Computed values

Formula & Symmetry & Theory & Remark & Result \\
\hline
Cu1 Nd3 Se7 Sn1 & P6$_{3}$, no. 173 & DFT-HSE06 & 4f levels left out & calculated minimum direct energy gap 2.16 eV; calculated band-gap energy (incl. SOC) 2.07 eV; calculated smallest same-k valence-to-conduction gap with SOC 2.09 eV \\
copper cobalt oxide (Cu$_2$CoO$_3$) & Pmmn & DFT-r2SCAN & - & average on-site plus induced spin moment μ$_s$ per Cu 0.69 μB; average on-site plus induced spin moment μ$_s$ per Co 2.92 μB \\
Sc6AuGa5 & Cmmm & DFT-r2SCAN & - & CIELAB lightness L* 79; a* value 0.00; CIE 1976 b* coordinate 3; chroma (C*$_{ab}$) 3 \\
rhodium zinc tin silicide (Rh$_4$Zn$_2$SnSi) & P4/mmm & DFT-r2SCAN & - & total DOS at the Fermi energy calculated with SOC 0.27 per eV per atom \\
yttrium iron germanide (Y$_2$Fe$_3$Ge$_4$) & Cmce & DFT-r2SCAN & - & highest spin moment in any atom-centred sphere 2.64 μB; energy difference E$_{non}$-AM − E$_{AM}$ between the most stable non-altermagnetic and altermagnetic orders -11 meV per magnetic atom \\
sodium cadmium cobalt oxide (Na$_3$Cd$_2$CoO$_6$) & C2/m & r2SCAN+U shifted to the HSE06 gap & - & refractive index along the b axis at 589 nm 1.05; refractive index at 589 nm nearly normal to the bc plane 2.23; 589 nm refractive index for polarization 8° off the c-axis 2.46 \\
Sr-Pt-Ag compound Sr$_2$PtAg$_2$ & Cmcm & DFT-r2SCAN & - & optical reflectivity R at 450 nm 42 %; optical reflectivity R at 550 nm 47 %; optical reflectivity R at 633 nm 49 %; optical reflectivity R at 650 nm 50 % \\
nickel palladium antimonide (NiPd$_3$Sb$_2$) & Cmc2$_1$ & DFT-r2SCAN & - & V/N 16.8 A^3/atom \\